Computed values

With r2SCAN + Landauer transport, we obtain for F at the Σ27 (115)[1-10] symmetric tilt grain boundary in fcc Cu (substituting for Cu, 3.01 solute atoms per nm²) (remark: this method missed its lab check on pure metals' clean boundaries; may depend on the cell's size; the solute changed the boundary's structure; may not be converged; the boundary changed form in its last relaxation) a Δγ_GB (specific resistance change from the clean GB) of 0.222 fΩ m², an areal resistance of 0.343 fΩ m², a mean reflection coefficient for electrons of 27.9 % and a Landauer conductance per unit cross-sectional area of 0.8141 ×10¹⁵ S/m².
Calculations on an isolated Zn adatom on NH-terminated TiN(111) (1 ML NH on the sites of the next N layer) (before reaction with the surface) with DFT-PBEsol (remark: the same calculation in r2SCAN+rVV10 missed its lab check; an idealized termination) yield a −E_ads, relative to the free atom (positive for stable adsorption) of 0.13 eV.
With optB88-vdW//rev-vdW-DF2, we obtain for AlH(dmap) adsorbed on Al/Cu-terminated η2-CuAl(001) (axes b < c < a) (dmap: 1-dimethylamino-2-propoxide) (remark: the same calculation in rev-vdW-DF2 missed its lab check) a formation energy (reference states: Al(s), CH4(g), H2O(g), NH3(g), H2(g)) of 1.19 eV.
With r2SCAN+rVV10//rev-vdW-DF2, we obtain for the reaction CoCp2* → Co(cyclo[CCHCHCHCH])(Cp)* + H* on Co/Si-terminated CoSi(100) precovered with 6.4 Cl per nm² (1.56 nm² cell) (remark: the same calculation in rev-vdW-DF2 missed its lab check on clean surfaces' barriers; includes a transfer of charge that depends on the cell, and is probably overstated; the slab's lower magnetic state isn't used) a transition-state energy relative to the adsorbed reactant of 0.78 eV.
Calculations on the reaction TiF4* → TiF3* + F* on Al-terminated Al3Ti(110) precovered with 15.0 F per nm² (1.4 nm² cell) with harmonic transition-state theory on RPBE//rev-vdW-DF2 (remark: the layer has a lower arrangement that the search missed; the surface itself rearranges; the layer rearranges into a higher form than its reference, and a lower one may exist; may include a further rebuilding of the surface; a lower path, on which other bonds change too, may exist; only an estimate, as no saddle converged; may be too fast, as any rise to the separated fragments isn't counted) yield a log10 of the reactive sticking coefficient at 300 °C, neglecting site blocking by the layer of -34.9.
Calculations on the etch step (*Ge)(*GeH)2Ge• + FNO(g) → (*Ge)(*GeH)2GeF + NO(g) (the dangling bond taking F from FNO) on H/Ge(110) at a coverage of one H on every top-layer Ge atom (lateral cell size: 1.36 nm²) with HSE06-D3(BJ)//r2SCAN+rVV10 with a ωB97M-V cluster correction (remark: r2SCAN+rVV10 missed its lab check on barriers; a lower path may exist; no saddle was found; semilocal DFT tends to lower or remove radicals' barriers) yield a ΔE_overall (maximum of later-state minus earlier-state energy, incl. desorption) of 0.12 eV.
Calculations on rock salt AlN with Be on 8.33% of the cation sites and Si on 8.33% of the cation sites (stress-free, one quasi-random Al40Be4Si4N48 cell) with DFT (LDA) (remark: not checked against measurements) yield a lattice parameter a of 3.981 Å.
Calculations on an O atom (neighbours In at 2.10 Å (which has 5 O), In at 2.11 Å (6 O), In at 2.14 Å (5 O), In at 2.34 Å (6 O); 2.11 Å from the defect) at an O vacancy (charge +2; the missing O was bonded to 4 In; nearest metals In at 2.1 Å, In at 2.4 Å, In at 2.6 Å, In at 3.1 Å and In at 3.1 Å) in indium zinc oxide (amorphous, 5 In per 1 Zn) with HSE06 on r2SCAN geometries (remark: such values missed their lab check; a learned potential made the glass; the sign means little, as η is near 1) yield a ¹⁷O QCC (C_Q) of 2.70 MHz and an electric-field-gradient (EFG) asymmetry η of 0.92.
With r2SCAN + T-matrix and Boltzmann transport, we obtain for a Be-for-In substitution in indium gallium zinc oxide in No. 160 (chemically ordered cell, 1E20 defects/cc, each of charge -1, Be relaxes away from the substitutional site, carrier scattering of phonons omitted) (remark: this method missed its lab check on dopants that give free carriers; the defect's scattering is probably a little low; the real, disordered material conducts heat much less well) a mean phonon-defect scattering rate τ⁻¹ at 1 THz from the force-constant perturbation V_K alone of 0.33 ns⁻¹ and a mean phonon-defect scattering rate τ⁻¹ at 1.5 THz from the force-constant perturbation V_K alone of 1.9 ns⁻¹.
With DFT-PBEsol, we obtain for N/Cl anion-site codoped P21/c monoclinic ZrO2 at 3.12% and 3.12% of anion sites respectively (σ = 0, Zr32O60N2Cl2 supercell) a mean strain-clamped static permittivity, electronic plus ionic of 21.3, a lowest principal static dielectric constant at constant strain of 17.7, an intermediate principal static dielectric constant at constant strain of 22.1 and a highest principal static relative permittivity at constant strain of 24.1.
Calculations on an O atom (bonded to 2 In and 1 Ga; 3.73 Å from the defect) at two interstitial H from a split H2 (charge 0; as one H on metal and a hydroxyl; the metals nearest to either H are In at 1.9 Å, In at 2.4 Å, Ga at 2.4 Å, In at 2.5 Å and In at 2.9 Å) in indium gallium oxide (amorphous, 3 In per 1 Ga) with DFT (r2SCAN) (remark: not checked against measurements; a learned potential made the glass; with the core hole its sign may differ) yield an O 1s binding energy shift without final-state effects, relative to the O average in the defect-free film of -0.07 eV and an initial-state ΔBE(O 1s) vs. the same atom without the defect of 0.04 eV.
With r2SCAN+rVV10, we obtain for the reaction Pb(PMe3)* + PMe3(g) → Pb(PMe3)2* at a top Pb atom (originally bonded to 7 F) on (111) crystal plane of beta-phase PbF2, as a surface (in-plane supercell area: 1.35 nm2) (remark: not checked against measurements; a state may be metastable; crowded by its periodic images) an energy of reaction for ligand uptake of 0.74 eV.
With hybrid DFT (HSE06), we obtain for the complex formed by a Ga-for-Sn substitution and an interstitial H atom in tetragonal rutile tin dioxide (charge +1, spin 1/2, about C1 symmetry, nucleus: Sn with 6 O at 2.00 to 2.18 Å, 2.18 Å from the atom with the most spin) (remark: the isotropic part lacks core polarization) an a_iso(¹¹⁹Sn) of 113 MHz and a ¹¹⁹Sn dipolar hyperfine coupling T (A∥ = a_iso + 2T) of 4.83 MHz.
With rev-vdW-DF2, we obtain for Si3H8 adsorbed on the Si-terminated (111) face of C54-type TiSi2 after preadsorption of 5.9 I atoms per nm² (periodic surface cell of 1.36 square nanometres) (remark: it may split as it lands; the layer has a lower arrangement that the search missed) a largest Si-H bond length inside the adsorbate of 1.50 Å and a Si–Si bond length in the adsorbate of 2.35 Å.
With r2SCAN with semicore states, we obtain for a Zn atom (bonded to 4 O at 1.96 to 2.01 Å) in amorphous indium gallium zinc oxide with an atomic ratio of In:Ga:Zn = 2:1:3 (quenched structure 7, no defects) (remark: such values missed their lab check; a learned potential made the glass) a zinc-67 quadrupolar coupling C_Q of 25.2 MHz.
Calculations on the reaction Co(acac)2* → Co(CH3C(O)CHC(CH2)O)(acac)* + H* on Si-terminated CoSi2(111) precovered with 2.7 acac per nm² (1.49 nm² cell, acac: acetylacetonate) with optB88-vdW//rev-vdW-DF2 (remark: the same calculation in rev-vdW-DF2 missed its lab check on clean surfaces' barriers; an adsorbed state may be short-lived; the barrier may be far too high, as the path may not begin at the reactant's lowest pose; the surface itself rearranges; the layer rearranges into a higher form than its reference, and a lower one may exist; the search may have missed a lower arrangement of the layer) yield a transition-state energy relative to the adsorbed reactant of 1.93 eV.
Calculations on a t-ZrO2 (101) slab in vacuum (P42/nmc, 6 cation layers) (indexed on a 3.6 × 3.6 × 5.2 Å cell, bare, doped with 1 Al for Zr and 1 F for O per 45 Å² cell, dopants in the middle layers) with LDA on r2SCAN+rVV10 geometries (remark: not checked against measurements) yield a solution energy per aluminum atom, corundum and HF in, monoclinic ZrO2 and H2O out of 0.270 eV per Al and a magnitude of the doping-induced change in the vacuum-level step of 0.04 eV.
With G0W0@ωB97X-D3(BJ)//ωB97X-D3(BJ), we obtain for gaseous AuMe3 (name: trimethylgold) (remark: not checked against measurements) a BE of occupied level 13 (levels counted from the highest, degeneracies grouped) of 23.1 eV.
Calculations on the gas-phase proton-transfer reaction WCl4F + HF → WCl3F2 + HCl with transition-state theory with Eckart tunneling on PW6B95-D3(BJ)//ωB97X-D3(BJ) (remark: the same calculation in ωB97M-V missed its lab check on rates; strong spin-orbit coupling is left out) yield a log₁₀ of the second-order rate constant (cm³ molecule⁻¹ s⁻¹) in the infinite-pressure limit at 100 °C of -13.9, a log₁₀ of the second-order rate constant (cm³ molecule⁻¹ s⁻¹) in the infinite-pressure limit at 200 °C of -13.7, a log₁₀ of the second-order rate constant (cm³ molecule⁻¹ s⁻¹) in the infinite-pressure limit at 300 °C of -13.6 and a log₁₀ of the second-order rate constant (cm³ molecule⁻¹ s⁻¹) in the infinite-pressure limit at 400 °C of -13.4.
With DFT (r2SCAN), we obtain for Ru in Fm-3m (under a constant hydrostatic tension of 2 GPa, in shear on (111) along [11-2], other stresses relaxed, stress and strain counted from the hydrostatic state) (remark: past the first instability in r2SCAN) an enthalpy per atom relative to the unsheared state at a shear strain of 10.5% of 69.2 meV per atom, an enthalpy per atom relative to the unsheared state at a shear strain of 14% of 121.9 meV per atom, an enthalpy per atom relative to the unsheared state at a shear strain of 17.5% of 185.0 meV per atom, an enthalpy per atom relative to the unsheared state at a shear strain of 21% of 254.5 meV per atom and an enthalpy per atom relative to the unsheared state at a shear strain of 24.5% of 324.6 meV per atom.
With RPBE on rescaled rev-vdW-DF2 geometries, we obtain for the Ga_Ni defect at a site 3.4 Å under the (100) surface of ferromagnetically ordered Ni (remark: the same calculation in rev-vdW-DF2 missed its lab check on pure metals) a substitution energy of Ga for Ni (Ga referenced to gas-phase GaH3 minus 3/2 H2, Ni to ferromagnetic bulk Ni) of -2.08 eV and a segregation energy E_seg with respect to the same type of site at a depth of 5.2 Å (negative if this site is favoured) of 0.03 eV.
With r2SCAN+rVV10, we obtain for wurtzite AlN co-doped with Mg (16.7% of cation sites) and Ti (16.7% of cation sites) ((0001) thin film, in-plane biaxial strain 0%, one Al32Mg8Ti8N48 quasirandom supercell, homogeneous ferroelectric switching along the path through the planar h-BN-like configuration) a transition-state cell volume normalized per cation site of 19.36 Å^3, a (c/a)_TS of 1.383 and a computed band gap (at the transition state) of 0.64 eV.
Calculations on an interstitial Ar atom in Al7BN8 in No. 8 (alloy with ordered site occupancies) with r2SCAN with HSE06 band edges (remark: the carriers may be the host's own; a lower state may be missing; such peaks were too low in GaN) yield a vertical emission energy for radiative hole capture by the -1 state of 1.95 eV.
Calculations on the reaction 5 Ti(C6H6)2(g) + 2 Si2Cl6(g) + 6 H2(g) → Ti5Si4(s) + 10 C6H6(g) + 12 HCl(g) with rev-vdW-DF2 (remark: this method missed its lab check, putting depositions too far uphill) yield a reaction energy (electronic) of 2.06 eV, a reaction free energy at 200 °C with each gas at 1 bar of -4.02 eV, a reaction free energy at 300 °C with each gas at 1 bar of -5.29 eV and a reaction free energy at 400 °C with each gas at 1 bar of -6.54 eV.